Calculated properties

PBEsol+DMFT at 600 K with a fixed double counting, paramagnetic gives V3Co2Pd2Cu in P4/mmm (double counting: fixed, bands: pbesol, kelvin: 600) a PM-state E_gap (DMFT) of 0.0 eV, a mass renormalisation factor within DMFT of 1.36, a Sommerfeld coefficient γ per formula unit from DMFT of 29.6 mJ/(mol K²), a largest long-lived local moment along one axis in paramagnetic DMFT of 0.37 μ_B and a maximum instantaneous local moment along a single axis (DMFT) of 1.93 μ_B.

PBEsol+DMFT at 600 K with J = 0.38 eV and a fixed double counting, paramagnetic gives φ-Mn3Al10 (j: 0.38, double counting: fixed, bands: pbesol, kelvin: 600) a PM-state E_gap (DMFT) of 0.0 eV, a mass renormalisation factor within DMFT of 1.43, a Sommerfeld coefficient γ per formula unit from DMFT of 45.3 mJ/(mol K²), a largest long-lived local moment along one axis in paramagnetic DMFT of 0.47 μ_B and a maximum instantaneous local moment along a single axis (DMFT) of 1.79 μ_B.